{"compound": "Ti₂V₂C₃N (112̄0) surface", "space_group": "R3̄m", "system": "film thickness 4.4 Å", "method": "DFT (PBEsol)", "work function [eV]": 4.08}